First-principles data

r2SCAN meta-GGA gives LiTc2Pd2 (space group R-3m) a computed band gap of 0.00 eV.

r2SCAN+rVV10 gives CsSn2Br5 (space group I4/mcm) a density of 4.73 g/cm³, an energy above competing phases of -21 meV/atom and a cohesive energy of 3.07 eV/atom.

r2SCAN meta-GGA gives Cs2BiReO6 (space group C2/c) a computed least direct gap of 1.77 eV.

r2SCAN meta-GGA predicts that Ra2TiSnO6 (space group Fm-3m) has a formation energy of -2.82 eV per atom.